hybrid DFT (HSE06) gives AgPd2W [P4/mmm] (remark: doubtful: it includes the strain energy of another functional's geometry) a heat of formation of 0.0 eV/atom.

PBEsol+D3 predicts that Pb substituting for Sn in Mg3SnSe4 [I-42m] (1 in 5) (remark: doubtful: it includes the strain energy of another functional's geometry) has a substitutional energy of -0.4 eV.

DFT (r2SCAN) predicts that the (0001) surface of Mn2Ga2Si [P-3m1] (10.0 Å film) has an avg. NN distance r_NN of 2.473 Å, a separation of the film's two opposite outermost atomic planes of 8.872 Å and a closest atom–atom distance of 2.355 Å.

HISS predicts that a (100) slab of CoPSe (cobalt phosphoselenide) [P2_1/c] (thickness t = 16.6 Å) (remark: doubtful: it includes the strain energy of another functional's geometry) has a surface energy γ of 0.7 J/m².

HSE12 gives the Te_S defect (site 3 of 3) in Cu2SiS3 [Fdd2] (1 out of 12) a calculated largest energy gap near the Fermi level of 2.633 eV and a calculated gap between the highest occupied and lowest unoccupied levels of 2.633 eV. Experimentally, undoped Cu2SiS3 (phase not stated) has a band gap of 2.56 eV.

HSE12s+SOC gives InAuMgCa (110) [C2/m] (thickness t = 8.2 Å) a density of states within about 0.2 eV of the Fermi energy of 0.563 states/eV per atom.

DFT-LDA gives a 2D sheet of SnAsTe3 [R3m] (1L) a density of states within about 0.2 eV of the Fermi energy of 0.524 states/eV per atom.

r2SCAN+SOC predicts that a neutral W vacancy in TaWMo2 [P4/mmm] (32-atom cell, from the pure elements) has a formation energy E_f of 4.5 eV.

PET-OMat-S (machine-learned potential) gives Sc3Au2Cu [P4/mmm] a volume of 19 Å^3/atom.

DFT-LDA gives CoZrSi (010) [P2_1/m] (thickness t = 7.5 Å) a workfunction of 4.5 eV.

BLYP predicts that Ag2V3 [I4/mmm] (remark: doubtful: it includes the strain energy of another functional's geometry) has a heat of formation of 0.2 eV/atom.

DFT (PBEsol) predicts that Sb4SiSe7S [R3m] has a reciprocal of the direction-averaged inverse hole effective mass of 0.512 mₑ, a Hill shear modulus of 6.80 GPa, a modulus of elasticity (Hill average) of 19.18 GPa, a highest Gamma-point phonon wavenumber of the calculated cell of 464.4 1/cm, a median energy of optical excitations of 3.012 eV and a formation energy referenced to the F-43m phases of Sb4SiSe8 and Sb4SiS8 of -5.125 meV/atom.

MS1 gives Na2CsH2F (010) [Immm] (thickness t = 11.5 Å) (remark: doubtful: it includes the strain energy of another functional's geometry) a surface energy γ of 0.2 J/m².

HSE06+D3(BJ) predicts that 1T-vanadium diselenide has a density of states within about 0.4 eV of the Fermi energy of 0.352 states/eV per atom, a spin polarization ratio near the Fermi energy of 83.74 % and a largest single-site spin moment (m_max) of 1.312 Bohr magnetons.

DFT (PBEsol) predicts that the neutral V_Al defect in SnAl2O5 [Cmcm] (48-site supercell, all Δμ = 0 relative to the elemental phases) has a formation energy E_f of 12.4 eV.

LDA (VWN) gives a (110) film of LaCoPdP2 (about 8 Å thick ({100} on the underlying tetragonal axes), with Ru for the outermost Co) a density of states within about 0.2 eV of the Fermi energy of 0.690 states/eV per atom.

DFT (r2SCAN) predicts that Nb4Ta5Zr (110) [P4/mmm] (thickness t = 9.3 Å) has a workfunction of 4.6 eV.

DFT (r2SCAN) gives the La_Sc defect (site 3 of 3) in B-type scandia [C2/m] (1 out of 12) a substitutional energy of 1.8 eV.

DFT (r2SCAN) gives Ga4Zr8B3C [R-3m] a density of states within about 0.4 eV of the Fermi energy of 0.485 states/eV per atom and a formation energy referenced to the R-3m phases of Zr2GaC and Zr2GaB of 1.131 meV/atom.

HSEsol predicts that the In_Sc defect (site 2 of 2) in ordered Sc0.8Ga0.2N [I4/mmm] (1 out of 20) has a calculated largest energy gap near the Fermi level of 1.326 eV and a calculated gap between the highest occupied and lowest unoccupied levels of 1.326 eV.

DFT (PBEsol) predicts that NiPt3Ta [C2/c] has a volume of 15 Å^3/atom.

WC predicts that TlKCl4 (001) [I4_1/a] (thickness t = 11.3 Å) has a surface energy γ of 0.1 J/m².

GW (G₀W₀@r2SCAN) predicts that a (001)-cut slab of NaSbS2 (sodium antimony disulfide) (approximately 11 Å thick) has a calculated direct gap E_g,dir of 1.460 eV.

DFT (r2SCAN) gives GaNi2Sc3 (110) [P4/mmm] (thickness t = 9.0 Å) a workfunction of 3.6 eV.